{"compound": "am-InGaZnO4", "system": "Ga atom (bonded to 5 O; 3.86 Å from the defect) at an O vacancy (charge +2; the missing O was bonded to 1 In and 3 Zn; nearest metals Zn at 2.0 Å, In at 2.2 Å, Zn at 2.4 Å, Zn at 2.7 Å and Zn at 3.3 Å)", "method": "DFT (r2SCAN)", "remark": "not checked against measurements; a learned potential made the glass; includes a lasting rearrangement of the glass; without the cell's charged background, about 0.2 eV higher per unit of positive charge; with the core hole its sign may differ", "initial-state chemical shift of the Ga 1s binding energy from its mean in the defect-free film [eV]": 0.10, "defect-induced initial-state shift in the Ga 1s binding energy of the same atom [eV]": 0.25}
{"compound": "amorphous In-Ga-O with In:Ga = 1:1", "system": "Ga atom (bonded to 5 O; 3.12 Å from the defect) at interstitial H (charge -1; as H on metal; nearest metals In at 1.8 Å, Ga at 2.7 Å, In at 2.8 Å, Ga at 2.9 Å and Ga at 3.1 Å)", "method": "DFT (r2SCAN)", "remark": "not checked against measurements; a learned potential made the glass; usually not the lowest form at this charge; without the cell's charged background, about 0.2 eV higher per unit of positive charge; with the core hole its sign may differ", "initial-state chemical shift of the Ga 1s binding energy from its mean in the defect-free film [eV]": -0.17, "defect-induced initial-state shift in the Ga 1s binding energy of the same atom [eV]": 0.00}